Computed values

a-InGaZnO$_4$ (cooling rate 270 K/ps), Ga atom (bonded to 4 O; 2.76 Å from the defect) at interstitial H (charge -1; as a hydroxyl; nearest metals Zn at 2.4 Å, Ga at 2.4 Å, Ga at 2.8 Å, Ga at 3.4 Å and Ga at 3.6 Å)
functional: HSE06 on r2SCAN geometries
remark: such values missed their lab check; a learned potential made the glass; metals trap two of the electrons, and in HSE06 such forms are almost never as stable as charge +1; includes a lasting rearrangement of the glass
⁷¹Ga QCC (C_Q): -24.9 MHz